low-density amorphous InGaZnO₄ (5.53 g/cm³), O atom (bonded to 1 In, 1 Ga and 2 Zn at 1.91 to 2.15 Å), defect-free, melt-quenched sample 5 by r2SCAN meta-GGA (remark: such values missed their lab check; a learned potential made the glass) => ¹⁷O quadrupole coupling constant (C_Q) 2.06 MHz, asymmetry parameter η of the electric field gradient tensor 0.71